Simulation summary

gas-phase reaction MoOBr3 → MoBr3 + O
functional: PBE0-D3(BJ)
remark: not checked against measurements
DH_298 (bond dissociation enthalpy): 571.7 kJ mol⁻¹
reaction entropy ΔSr (298 K, 1 bar): 131 J/(mol K)

gas-phase reaction Ga(dmp) → Ga + dmp, dmp: 3-dimethylaminopropyl
functional: ωB97M(2)//PBE0-D3(BJ)
remark: not checked against measurements
DH_298 (bond dissociation enthalpy): 295.2 kJ mol⁻¹

gas-phase reaction BiCl2(hmds) → BiCl2 + hmds, hmds: bis(trimethylsilyl)amido
functional: r2SCAN-D4//PBE0-D3(BJ)
remark: not checked against measurements
DH_298 (bond dissociation enthalpy): 242.7 kJ mol⁻¹

the gas-phase reaction CrO2I2 → CrO2I + I
functional: CCSD(T)//PBE0-D3(BJ)
remark: a large T1 diagnostic
DH_298 (bond dissociation enthalpy): 183.0 kJ mol⁻¹